Simulation summary

crystal & symmetry & system & functional & remark & result \\
\hline
wurtzite gallium(III) nitride & P6$_3$mc, #186 & defect pair of a Ge-on-Ga substitution and a Li-on-Ga substitution & r2SCAN & - & binding energy (positive if they attract) (Ge_Ga(+1) + Li_Ga(0) → Ge_Ga–Li_Ga(+1)) 0.32 eV; binding energy (positive if they attract) (Ge_Ga(+1) + Li_Ga(-1) → Ge_Ga–Li_Ga(0)) 0.65 eV; binding energy (positive if they attract) (Ge_Ga(+1) + Li_Ga(-2) → Ge_Ga–Li_Ga(-1)) 1.02 eV \\
C$_4$CaO$_{12}$Zn$_3$(10$\bar{1}$1) surface & R32, #155 & outermost layer 2 O, subsurface Zn, from the bulk band edges & r2SCAN & - & ionization energy 7.2 eV \\
sinoite (disilicon dinitride oxide) & - & defect pair of an O-on-N antisite and a Si vacancy defect & PBE0 & O_N–v_Si can rearrange into a lower defect; the host may rearrange around v_Si(-2); v_Si can rearrange into a lower defect & binding energy (positive if they attract) (O_N(+1) + v_Si(-2) → O_N–v_Si(-1)) 3.73 eV \\
chalcopyrite Ga$_{0.5}$Al$_{0.5}$N(110) surface & - & outermost layer GaAlN$_2$, subsurface GaAlN$_2$, from the bulk band edges & HSE06 & - & ionization energy 6.7 eV \\